Compound & Space group & Method & Result \\
\hline
KAl(SO$_4$)$_2$ & No. 164 & DFT-r2SCAN & depth of the self-trapped hole's level 2.72 eV; hole self-trapping energy 1.048 eV \\
Zn2AlO2N & Cmc21 & DFT-r2SCAN & depth of the self-trapped hole's level 0.98 eV; hole self-trapping energy 0.303 eV \\
CuBC$_4$N$_4$ & No. 215 & r2SCAN+rVV10 & depth of the self-trapped hole's level 0.85 eV; hole self-trapping energy 0.31 eV \\
lithiowodginite (LiTa$_3$O$_8$) & - & DFT-r2SCAN & depth of the self-trapped hole's level 2.18 eV; hole self-trapping energy 0.77 eV \\
K$_2$SO$_3$ & No. 164 & DFT-r2SCAN & depth of the self-trapped hole's level 2.82 eV; hole self-trapping energy 1.26 eV \\
BaZr(AsO$_4$)$_2$ & No. 12 & DFT-r2SCAN & depth of the self-trapped hole's level 2.87 eV; hole self-trapping energy 1.265 eV \\
Ca3Sn2O7 & Cmc21 & DFT-r2SCAN & depth of the self-trapped hole's level 1.86 eV; hole self-trapping energy 0.79 eV; depth of the level of a hole self-trapped on O 1.86 eV \\
alpha-ScO(OH) & Pnma & DFT-r2SCAN & depth of the self-trapped hole's level 1.85 eV; hole self-trapping energy 0.591 eV \\
Ti$_3$GeO$_8$ & No. 21 & DFT-r2SCAN & depth of the self-trapped hole's level 1.57 eV; hole self-trapping energy 0.54 eV; depth of the level of a hole self-trapped on O 1.57 eV \\
Ti3Sn2O10 & Cmm2 & r2SCAN+rVV10 & depth of the self-trapped hole's level 0.97 eV; hole self-trapping energy 0.20 eV \\
In2Si2O7 & C2/m & DFT-r2SCAN & depth of the self-trapped hole's level 2.24 eV; hole self-trapping energy 0.91 eV; depth of the level of a hole self-trapped on O 2.24 eV \\
Mg$_2$BN$_2$Br & No. 15 & r2SCAN+rVV10 & depth of the self-trapped hole's level 0.91 eV; hole self-trapping energy 0.29 eV \\
BaGe(AsO$_4$)$_2$ & No. 12 & DFT-r2SCAN & depth of the self-trapped hole's level 2.16 eV; hole self-trapping energy 0.794 eV \\
Cu$_3$Ta$_7$O$_{19}$ & No. 176 & DFT-r2SCAN & depth of the self-trapped hole's level 0.74 eV; hole self-trapping energy 0.26 eV \\
orthorhombic Bi$_2$SiO$_5$ & No. 36 & DFT-r2SCAN & depth of the self-trapped hole's level 1.16 eV; hole self-trapping energy 0.32 eV \\
La$_3$GaO$_6$ & No. 36 & DFT-r2SCAN & depth of the self-trapped hole's level 1.91 eV; hole self-trapping energy 0.662 eV \\
defect chalcopyrite ZnGa$_2$S$_4$ & No. 82 & DFT-r2SCAN & depth of the self-trapped hole's level 0.71 eV; hole self-trapping energy 0.099 eV \\
La3NdO6 & R-3 & DFT-r2SCAN & depth of the self-trapped hole's level 1.30 eV; hole self-trapping energy 0.477 eV \\
Na$_3$GeO$_3$(NH$_2$) & No. 2 & DFT-r2SCAN & depth of the self-trapped hole's level 2.34 eV; hole self-trapping energy 0.903 eV \\
chernovite (YAsO$_4$) & - & DFT-r2SCAN & depth of the self-trapped hole's level 1.75 eV; hole self-trapping energy 0.55 eV; depth of the level of a hole self-trapped on O 1.75 eV \\
CaBi$_2$O$_4$ & No. 15 & DFT-r2SCAN & depth of the self-trapped hole's level 1.63 eV; hole self-trapping energy 0.622 eV \\
CsYF$_4$ & No. 63 & DFT-r2SCAN & depth of the self-trapped hole's level 5.17 eV; hole self-trapping energy 2.086 eV \\
K$_2$SnSe$_3$ & No. 14 & DFT-r2SCAN & depth of the self-trapped hole's level 1.00 eV; hole self-trapping energy 0.22 eV \\
MgCdO$_2$ & No. 166 & DFT-r2SCAN & depth of the self-trapped hole's level 0.81 eV; hole self-trapping energy 0.25 eV \\
RbSH & No. 87 & r2SCAN+rVV10 & depth of the self-trapped hole's level 1.88 eV; hole self-trapping energy 0.41 eV \\
Y$_2$(SeO$_4$)$_3$ & No. 60 & DFT-r2SCAN & depth of the self-trapped hole's level 2.78 eV; hole self-trapping energy 1.076 eV \\
beta-HgB$_4$O$_7$ & - & DFT-r2SCAN & depth of the self-trapped hole's level 1.97 eV; hole self-trapping energy 0.80 eV \\
Mg$_2$TaN$_3$ & No. 36 & DFT-r2SCAN & depth of the self-trapped hole's level 0.59 eV; hole self-trapping energy 0.09 eV \\
CaPbO$_2$ & No. 59 & r2SCAN+rVV10 & depth of the self-trapped hole's level 0.89 eV; hole self-trapping energy 0.143 eV \\
NaBi3O4I2 & Amm2 & DFT-r2SCAN & depth of the self-trapped hole's level 0.77 eV; hole self-trapping energy 0.14 eV \\
Sr$_3$Ga$_2$O$_6$ & No. 139 & DFT-r2SCAN & depth of the self-trapped hole's level 0.82 eV; hole self-trapping energy 0.24 eV \\
Al$_2$Si$_2$O$_7$ & No. 15 & DFT-r2SCAN & depth of the self-trapped hole's level 2.47 eV; hole self-trapping energy 0.95 eV \\